Computed values

1. MgCd3STe3 [Pm]: DFT-PBEsol isotropic aggregate VS 1.650 km s⁻¹, Debye temperature from elastic constants 175.4 K
2. YCuPdIn [F-43m]: PET-OMat-S (machine-learned potential) bulk modulus 91 GPa
3. tetragonal PtV [P4/mmm], +2% biaxial strain in the (001) plane, other dimensions held: HSE12s+SOC density of electronic states g(E) within roughly 0.2 eV on either side of the Fermi level 0.469 states/eV per atom, avg. Fermi velocity vF 6.295 10⁵ m/s, strain energy per atom 21.63 meV atom⁻¹, ⟨σ∥⟩ (tension positive) 12.03 GPa
4. orthorhombic PdTi5 [Cmmm]: HSE03 lowest zone-centre optic mode frequency (negative when imaginary) 29.25 cm-1